First-principles data

PET-MAD-S 1.6 (machine-learned potential) gives MgCd3S3Se (space group P4/mmm, tetragonal) an elastic constant C44 of 37.48 GPa, a Poisson's ratio (Hill average) of 0.287, a longitudinal speed of sound in a polycrystal of 4.825 km/s, a transverse speed of sound in a polycrystal of 2.636 km/s and an elastic Debye temperature of 320.4 K.
MACE-MPA-0+D3(BJ) (machine-learned potential) gives VNa3Te4 (space group R3m, rhombohedral) an elastic constant C44 of 3.98 GPa, a Poisson's ratio (Hill average) of 0.438, a longitudinal speed of sound in a polycrystal of 2.333 km/s, a transverse speed of sound in a polycrystal of 0.775 km/s and an elastic Debye temperature of 85.68 K.